## LaNiAl₂ (space group Pnma)
r2SCAN meta-GGA results
volumetric mass density: 5.42 g/cc
energy above the convex hull of competing phases: 142 meV atom⁻¹
atomisation energy per atom: 4.41 eV per atom
DOS(EF): 0.87 per eV per atom

## RbSnBr₃ (space group Pnma)
r²SCAN+rVV10 results
first-step mass loss due to Br release: 27.0 %

## SrCa₂H₄Te (space group P4/mmm)
r2SCAN meta-GGA results
cell volume per atom: 18.1 Å³/atom

## BiTaO₄ (space group P2₁)
r2SCAN meta-GGA results
heat of formation: -2.33 eV per atom

## Rb₂PtSe₂ (space group Cmc2₁)
r²SCAN+rVV10 results
heat of formation: -1.03 eV per atom

## MnAlSi (space group P4/mmm)
GGA-PBE results
heat of formation: -0.32 eV per atom

## KAgIrF7 (space group C2/c)
r2SCAN meta-GGA results
heat of formation: -1.90 eV per atom

## CsNa₂Pb₂Cl₇ (space group I4/mmm)
HSE06 under pressure (with r²SCAN's cells and pressures) results
change in the lowest direct HSE06 energy gap per unit volumetric strain: 2.07 eV

## Ca5Fe3O10 (space group P4/mmm)
r2SCAN meta-GGA results
computed Eg: 0.00 eV

## CoPdF₆ (space group R3̄)
r²SCAN+U fit to orders results
magnon bandwidth W from a fit to the energies of magnetic configurations: 6 meV
Curie-Weiss temperature from energy mapping: 22 K
spin stiffness D (fit to magnetic orderings): 27 meV Å²

## Li5Ni2O2F5 (space group I4/mmm)
r²SCAN+U results
heat of formation: -2.59 eV per atom

## MnHfO₃ (space group R3̄)
r²SCAN+U results
volumetric mass density: 7.65 g/cc
energy above the convex hull of competing phases: 31 meV atom⁻¹